crystal	symmetry	case	theory	remark	result
CdInAsS	R3m	(11-20) surface, 10.6 Å film	GGA-PBEsol	-	surface energy γ 0.46 J m-2
MoO6V2 (100)	P42/mnm	4.7 Å film	r²SCAN	-	average distance from each atom to its closest neighbor 1.787 Å; film thickness (nucleus to nucleus) 4.605 Å; shortest interatomic distance 1.772 Å
As3TaW (100)	C2/m	22.1 Å film	HSE	-	calculated band gap 0.00 eV
BaIn2PdPt	P4/nmm	point defect V_{In}× (4-fold site), 30-atom cell	r²SCAN	-	DOS near EF (about ±0.4 eV) 0.500 states/eV per atom
cadmium hexafluorozirconate (CdZrF6)	Fm-3m	point defect Cd_{Zr}×, 32-atom cell, from the pure elements	r²SCAN	-	formation energy 14.17 eV
AlCuRhSc (110)	F-43m	13.1 Å film	r²SCAN	-	workfunction 3.95 eV
Nb2Ta (001)	I4/mmm	19.7 Å film	HSE	doubtful: it includes the strain energy of another functional's geometry	surface energy γ 2.43 J m-2
As4Ga4InN	R3m	-	GGA-PBEsol	-	G_VRH 41.35 GPa; Hill-averaged Young's modulus 105.0 GPa; C11 139.6 GPa; C12 48.67 GPa; C13 38.78 GPa; C33 154.0 GPa
IrPtSi	F-43m	-	GGA-PBEsol	-	formation energy per atom -0.68 eV atom⁻¹
KLaO6Sn2	I-42m	-	TPSS	doubtful: it includes the strain energy of another functional's geometry	formation energy per atom -2.16 eV atom⁻¹
Zr4Mo4CN7	Pm	neutral Mo vacancy (site 1 of 4), 32-atom cell	r²SCAN	-	DOS near EF (about ±0.4 eV) 0.303 states/eV per atom
Cd3HgS3Se	Cm	(010) surface, 4.2 Å film	MACE-MPA-0 (machine-learned potential)	-	surface energy γ 0.18 J m-2
NZr3	R-3c	point defect B_{i}×, 32-atom cell	LDA	-	DOS near EF (about ±0.4 eV) 0.790 states/eV per atom
Ca2InPd	P4/mmm	point defect Cd_{In}, 1 in 8	r²SCAN	-	DOS near EF (about ±0.4 eV) 0.483 states/eV per atom
Ge3Mg2PbSe8Sn2	C2/m	-	r²SCAN	-	crystal density 5.785 g/cc; average distance from each atom to its closest neighbor 2.834 Å; lattice parameter a 14.10 Å; b lattice parameter 8.152 Å; c-axis length 8.189 Å; cell angle beta (conventional cell) 125.0 °
AuGe2Zr (100)	P4/nmm	13.6 Å film	HSE	-	workfunction 4.54 eV